Compound & Symmetry & Method & Remark & Static ε$_r$ \\
\hline
tetragonal Ti$_2$ZrHfO$_8$ & No. 119 & GGA-PBE & - & 27.0 \\
hexagonal Ba$_3$NBi & No. 194 & r²SCAN & doubtful & 34.4 \\
hexagonal barium nonahydridorhenate & No. 194 & GGA-PBE & - & 12.3 \\
ScLaBiAlO6 & R3 & DFT-LDA & - & 41.1 \\